Calculated properties

* Cu2ZnSiTe4 in I-4: HSE06+D3 volume 25.5 Å³/atom
* Mg4CdTe5 in I-4: r²SCAN volume 34.0 Å³/atom
* Mg2InN in P63/mmc: r²SCAN volume 16.9 Å³/atom
* Cu7AuGa8O16 in C2/m: r2SCANh volume 10.9 Å³/atom